HSE06 run on In3GaAl2P2As4 [#1] (remark: doubtful: it includes the strain energy of another functional's geometry) finished: formation energy referenced to the Cm phases of Ga2AlPAs2 and In2AlPAs2 = 4.594 meV per atom